DFT results

formula & system & method & remark & ΔE‡ for the hop into a neighboring Ru vacancy [eV] \\
\hline
V-for-Ru substitution in amorphous Ru$_{46}$W$_{28}$N$_{26}$ & mean value over the sites sampled & PBEsol on r²SCAN geometries & not checked against measurements; a learned potential made the glass; other atoms move most in some hops; some hops don't start from their lowest state; only 2 sites gave a value; sites were chosen for an easy hop of the host's atom & 0.35 \\